Relaxed structures from a DFT study of SiHCl3 adsorbed on Si-terminated tetragonal WSi2(112) precovered with 4.8 CH3 per nm²

They can include metastable forms and reference structures, such as a clean host or a free molecule. Learned potentials proposed many of the starting structures, and made any amorphous part.

A slab (C6Cl3H19Si61W24), relaxed in rev-vdW-DF2 with the first 48 atoms held:
113
Lattice="12.8777 0 0 -3.2607 9.6582 0 0 0 27.5" pbc="T T F"
Si 3.079 3.092 6
Si 9.518 3.092 6
Si -0.154 6.311 6
Si 6.285 6.311 6
Si 3.051 9.531 6
Si 9.49 9.531 6
Si 5.51 2.3 6.67
Si 11.949 2.3 6.67
Si 2.276 5.519 6.67
Si 8.715 5.519 6.67
Si -0.957 8.739 6.67
Si 5.482 8.739 6.67
W 1.479 1.485 7.322
W 7.918 1.485 7.322
W 4.685 4.705 7.322
W 11.124 4.705 7.322
W 1.451 7.924 7.322
W 7.89 7.924 7.322
Si 3.887 0.671 7.973
Si 10.326 0.671 7.973
Si 0.654 3.89 7.973
Si 7.093 3.89 7.973
Si 3.86 7.109 7.973
Si 10.299 7.109 7.973
Si 3.085 3.098 8.643
Si 9.524 3.098 8.643
Si -0.148 6.317 8.643
Si 6.29 6.317 8.643
Si 3.057 9.537 8.643
Si 9.496 9.537 8.643
W 5.493 2.283 9.294
W 11.932 2.283 9.294
W 2.26 5.503 9.294
W 8.699 5.503 9.294
W -0.973 8.722 9.294
W 5.465 8.722 9.294
Si 1.462 1.468 9.946
Si 7.901 1.468 9.946
Si 4.668 4.688 9.946
Si 11.107 4.688 9.946
Si 1.435 7.907 9.946
Si 7.874 7.907 9.946
Si 3.893 0.676 10.616
Si 10.332 0.676 10.616
Si 0.66 3.896 10.616
Si 7.099 3.896 10.616
Si 3.866 7.115 10.616
Si 10.304 7.115 10.616
W 3.086 3.1 11.258
W 9.524 3.1 11.258
W -0.148 6.319 11.257
W 6.291 6.32 11.258
W 3.058 9.539 11.258
W 9.497 9.539 11.263
Si 5.509 2.301 11.887
Si 11.95 2.299 11.887
Si 2.276 5.521 11.887
Si 8.714 5.522 11.888
Si -0.959 8.742 11.887
Si 5.482 8.739 11.889
Si 1.454 1.462 12.802
Si 7.892 1.462 12.789
Si 4.659 4.682 12.792
Si 11.097 4.681 12.788
Si 1.425 7.9 12.792
Si 7.866 7.903 12.801
W 3.908 0.691 13.137
W 10.343 0.693 13.141
W 0.673 3.912 13.137
W 7.111 3.91 13.139
W 3.878 7.129 13.139
W 10.319 7.128 13.141
Si 3.045 3.059 13.87
Si 9.477 3.062 13.868
Si -0.187 6.274 13.868
Si 6.248 6.279 13.87
Si 3.017 9.499 13.87
Si 9.457 9.5 13.883
Si 5.554 2.347 14.51
Si 11.955 2.388 14.504
Si 2.322 5.564 14.51
Si 8.757 5.566 14.509
Si -0.881 8.758 14.504
Si 5.507 8.802 14.509
C 5.542 2.336 16.413
C 11.923 2.447 16.405
C 2.305 5.554 16.413
C 8.727 5.553 16.411
C -0.829 8.732 16.405
C 5.497 8.775 16.411
H -1.17 3.48 16.725
H 0.204 8.526 16.731
H 2.151 0.065 16.795
H 8.573 0.133 16.797
H 4.813 1.618 16.816
H 11.159 1.776 16.826
H 6.548 2.076 16.782
H 0.036 2.174 16.8
H 5.298 3.346 16.782
H 1.584 4.827 16.814
H 8.037 4.793 16.807
H 3.313 5.307 16.785
H 9.741 5.362 16.799
H 8.412 6.545 16.773
H 2.048 6.56 16.782
H -1.496 7.966 16.826
H 4.732 8.092 16.809
H 6.486 8.454 16.773
H 9.078 9.13 17.489
Si 9.177 9.217 18.96
Cl 0.93 0.984 19.491
Cl 10.612 0.059 19.734
Cl 9.764 7.408 19.709

A slab (C6Cl3H19Si61W24), relaxed in rev-vdW-DF2 with the first 48 atoms held:
113
Lattice="12.8777 0 0 -3.2607 9.6582 0 0 0 27.5" pbc="T T F"
Si 3.079 3.092 6
Si 9.518 3.092 6
Si -0.154 6.311 6
Si 6.285 6.311 6
Si 3.051 9.531 6
Si 9.49 9.531 6
Si 5.51 2.3 6.67
Si 11.949 2.3 6.67
Si 2.276 5.519 6.67
Si 8.715 5.519 6.67
Si -0.957 8.739 6.67
Si 5.482 8.739 6.67
W 1.479 1.485 7.322
W 7.918 1.485 7.322
W 4.685 4.705 7.322
W 11.124 4.705 7.322
W 1.451 7.924 7.322
W 7.89 7.924 7.322
Si 3.887 0.671 7.973
Si 10.326 0.671 7.973
Si 0.654 3.89 7.973
Si 7.093 3.89 7.973
Si 3.86 7.109 7.973
Si 10.299 7.109 7.973
Si 3.085 3.098 8.643
Si 9.524 3.098 8.643
Si -0.148 6.317 8.643
Si 6.29 6.317 8.643
Si 3.057 9.537 8.643
Si 9.496 9.537 8.643
W 5.493 2.283 9.294
W 11.932 2.283 9.294
W 2.26 5.503 9.294
W 8.699 5.503 9.294
W -0.973 8.722 9.294
W 5.465 8.722 9.294
Si 1.462 1.468 9.946
Si 7.901 1.468 9.946
Si 4.668 4.688 9.946
Si 11.107 4.688 9.946
Si 1.435 7.907 9.946
Si 7.874 7.907 9.946
Si 3.893 0.676 10.616
Si 10.332 0.676 10.616
Si 0.66 3.896 10.616
Si 7.099 3.896 10.616
Si 3.866 7.115 10.616
Si 10.304 7.115 10.616
W 3.086 3.1 11.258
W 9.524 3.1 11.258
W -0.147 6.319 11.257
W 6.292 6.319 11.259
W 3.058 9.538 11.258
W 9.497 9.538 11.261
Si 5.51 2.301 11.887
Si 11.949 2.299 11.887
Si 2.276 5.521 11.888
Si 8.714 5.521 11.888
Si -0.959 8.741 11.887
Si 5.482 8.739 11.889
Si 1.454 1.46 12.799
Si 7.893 1.461 12.792
Si 4.66 4.682 12.793
Si 11.098 4.68 12.789
Si 1.426 7.9 12.793
Si 7.866 7.902 12.798
W 3.908 0.691 13.136
W 10.345 0.691 13.14
W 0.673 3.91 13.138
W 7.112 3.909 13.14
W 3.878 7.129 13.14
W 10.319 7.128 13.141
Si 3.046 3.057 13.87
Si 9.483 3.058 13.87
Si -0.185 6.273 13.869
Si 6.252 6.278 13.873
Si 3.018 9.498 13.871
Si 9.46 9.496 13.879
Si 5.556 2.343 14.51
Si 11.984 2.355 14.502
Si 2.331 5.555 14.511
Si 8.77 5.554 14.509
Si -0.877 8.753 14.505
Si 5.522 8.789 14.51
C 5.535 2.333 16.414
C 11.963 2.368 16.405
C 2.316 5.538 16.415
C 8.749 5.539 16.413
C -0.832 8.732 16.404
C 5.504 8.786 16.413
H 0.202 8.536 16.733
H 2.134 0.062 16.791
H 8.508 0.138 16.774
H 4.806 1.612 16.812
H 11.238 1.645 16.807
H 0.094 2.122 16.776
H 6.54 2.076 16.788
H 5.286 3.341 16.781
H 11.708 3.38 16.76
H 1.606 4.798 16.813
H 8.066 4.774 16.808
H 3.328 5.303 16.783
H 9.767 5.351 16.791
H 2.044 6.539 16.788
H 8.43 6.529 16.777
H -1.499 7.967 16.827
H 4.778 8.064 16.815
H 6.509 8.54 16.789
Cl 9.01 8.821 18.676
Cl 1.613 1.562 19.393
H 11.617 1.804 19.67
Si -0.218 0.78 19.869
Cl 12.676 0.181 21.822

A slab (C6Cl3H19Si61W24), relaxed in rev-vdW-DF2 with the first 48 atoms held:
113
Lattice="12.8777 0 0 -3.2607 9.6582 0 0 0 27.5" pbc="T T F"
Si 3.079 3.092 6
Si 9.518 3.092 6
Si -0.154 6.311 6
Si 6.285 6.311 6
Si 3.051 9.531 6
Si 9.49 9.531 6
Si 5.51 2.3 6.67
Si 11.949 2.3 6.67
Si 2.276 5.519 6.67
Si 8.715 5.519 6.67
Si -0.957 8.739 6.67
Si 5.482 8.739 6.67
W 1.479 1.485 7.322
W 7.918 1.485 7.322
W 4.685 4.705 7.322
W 11.124 4.705 7.322
W 1.451 7.924 7.322
W 7.89 7.924 7.322
Si 3.887 0.671 7.973
Si 10.326 0.671 7.973
Si 0.654 3.89 7.973
Si 7.093 3.89 7.973
Si 3.86 7.109 7.973
Si 10.299 7.109 7.973
Si 3.085 3.098 8.643
Si 9.524 3.098 8.643
Si -0.148 6.317 8.643
Si 6.29 6.317 8.643
Si 3.057 9.537 8.643
Si 9.496 9.537 8.643
W 5.493 2.283 9.294
W 11.932 2.283 9.294
W 2.26 5.503 9.294
W 8.699 5.503 9.294
W -0.973 8.722 9.294
W 5.465 8.722 9.294
Si 1.462 1.468 9.946
Si 7.901 1.468 9.946
Si 4.668 4.688 9.946
Si 11.107 4.688 9.946
Si 1.435 7.907 9.946
Si 7.874 7.907 9.946
Si 3.893 0.676 10.616
Si 10.332 0.676 10.616
Si 0.66 3.896 10.616
Si 7.099 3.896 10.616
Si 3.866 7.115 10.616
Si 10.304 7.115 10.616
W 3.086 3.1 11.259
W 9.524 3.1 11.258
W -0.148 6.319 11.259
W 6.291 6.319 11.258
W 3.058 9.539 11.258
W 9.497 9.539 11.261
Si 5.509 2.301 11.887
Si 11.949 2.3 11.888
Si 2.276 5.52 11.887
Si 8.714 5.521 11.889
Si -0.959 8.74 11.888
Si 5.482 8.739 11.886
Si 1.453 1.462 12.797
Si 7.892 1.462 12.791
Si 4.659 4.682 12.793
Si 11.098 4.681 12.793
Si 1.425 7.901 12.792
Si 7.864 7.901 12.799
W 3.906 0.691 13.139
W 10.344 0.692 13.138
W 0.673 3.911 13.139
W 7.111 3.909 13.139
W 3.878 7.129 13.138
W 10.317 7.128 13.141
Si 3.045 3.059 13.871
Si 9.481 3.06 13.869
Si -0.188 6.277 13.871
Si 6.249 6.278 13.872
Si 3.016 9.498 13.87
Si 9.455 9.499 13.876
Si 5.557 2.345 14.509
Si 11.975 2.365 14.508
Si 2.322 5.566 14.508
Si 8.76 5.563 14.512
Si -0.904 8.777 14.507
Si 5.513 8.795 14.501
C 5.553 2.335 16.413
C 11.948 2.388 16.411
C 8.74 5.536 16.415
C 2.316 5.56 16.412
C -0.899 8.761 16.41
C 5.511 8.782 16.4
H 2.058 0.093 16.786
H 8.532 0.131 16.775
H 4.828 1.616 16.82
H 11.194 1.701 16.821
H 0.063 2.106 16.797
H 6.562 2.077 16.776
H 5.309 3.345 16.782
H -1.147 3.413 16.753
H 1.594 4.837 16.819
H 8.033 4.789 16.805
H 3.326 5.309 16.777
H 9.752 5.307 16.788
H 8.458 6.532 16.793
H 2.065 6.569 16.779
H -1.577 7.995 16.814
H 4.79 8.059 16.81
H 6.523 8.522 16.751
H 0.125 8.563 16.768
Cl 8.99 8.922 18.611
Cl 9.517 0.828 19.729
Cl 6.408 7.141 19.741
Si 7.477 8.865 19.986
H 8.05 8.899 21.345

A slab (C6Cl3H19Si61W24), relaxed in rev-vdW-DF2 with the first 48 atoms held:
113
Lattice="12.8777 0 0 -3.2607 9.6582 0 0 0 27.5" pbc="T T F"
Si 3.079 3.092 6
Si 9.518 3.092 6
Si -0.154 6.311 6
Si 6.285 6.311 6
Si 3.051 9.531 6
Si 9.49 9.531 6
Si 5.51 2.3 6.67
Si 11.949 2.3 6.67
Si 2.276 5.519 6.67
Si 8.715 5.519 6.67
Si -0.957 8.739 6.67
Si 5.482 8.739 6.67
W 1.479 1.485 7.322
W 7.918 1.485 7.322
W 4.685 4.705 7.322
W 11.124 4.705 7.322
W 1.451 7.924 7.322
W 7.89 7.924 7.322
Si 3.887 0.671 7.973
Si 10.326 0.671 7.973
Si 0.654 3.89 7.973
Si 7.093 3.89 7.973
Si 3.86 7.109 7.973
Si 10.299 7.109 7.973
Si 3.085 3.098 8.643
Si 9.524 3.098 8.643
Si -0.148 6.317 8.643
Si 6.29 6.317 8.643
Si 3.057 9.537 8.643
Si 9.496 9.537 8.643
W 5.493 2.283 9.294
W 11.932 2.283 9.294
W 2.26 5.503 9.294
W 8.699 5.503 9.294
W -0.973 8.722 9.294
W 5.465 8.722 9.294
Si 1.462 1.468 9.946
Si 7.901 1.468 9.946
Si 4.668 4.688 9.946
Si 11.107 4.688 9.946
Si 1.435 7.907 9.946
Si 7.874 7.907 9.946
Si 3.893 0.676 10.616
Si 10.332 0.676 10.616
Si 0.66 3.896 10.616
Si 7.099 3.896 10.616
Si 3.866 7.115 10.616
Si 10.304 7.115 10.616
W 3.086 3.1 11.259
W 9.525 3.1 11.258
W -0.148 6.319 11.258
W 6.291 6.319 11.261
W 3.058 9.539 11.258
W 9.497 9.539 11.259
Si 5.508 2.302 11.886
Si 11.948 2.301 11.888
Si 2.277 5.52 11.889
Si 8.714 5.521 11.888
Si -0.958 8.74 11.887
Si 5.482 8.739 11.888
Si 1.454 1.463 12.794
Si 7.892 1.462 12.791
Si 4.66 4.681 12.8
Si 11.098 4.681 12.793
Si 1.425 7.901 12.791
Si 7.865 7.901 12.796
W 3.906 0.69 13.138
W 10.345 0.691 13.139
W 0.672 3.91 13.139
W 7.113 3.909 13.138
W 3.878 7.13 13.14
W 10.318 7.13 13.139
Si 3.045 3.06 13.874
Si 9.484 3.058 13.871
Si -0.191 6.279 13.87
Si 6.251 6.278 13.876
Si 3.016 9.497 13.869
Si 9.456 9.498 13.871
Si 5.565 2.333 14.501
Si 11.991 2.348 14.509
Si 2.303 5.581 14.51
Si 8.769 5.557 14.509
Si -0.915 8.789 14.509
Si 5.516 8.797 14.508
C 5.565 2.33 16.4
C 11.984 2.341 16.413
C 8.78 5.54 16.412
C 2.275 5.572 16.412
C -0.921 8.784 16.413
C 5.493 8.809 16.412
H 2.096 0.137 16.778
H 8.545 0.173 16.766
H 4.848 1.606 16.817
H 11.264 1.615 16.818
H 0.116 2.093 16.779
H 6.577 2.092 16.767
H 5.306 3.341 16.754
H 11.729 3.348 16.78
H 8.085 4.793 16.823
H 1.529 4.866 16.806
H 3.27 5.295 16.791
H 9.801 5.317 16.763
H 8.503 6.538 16.79
H 2.044 6.586 16.778
H -1.649 8.066 16.82
H 4.733 8.124 16.816
H 0.086 8.526 16.779
H 6.486 8.516 16.792
Cl 5.597 5.743 18.648
Cl 3.502 3.278 19.494
Cl 6.794 2.921 19.974
Si 5.234 4.243 19.992
H 5.099 4.822 21.342
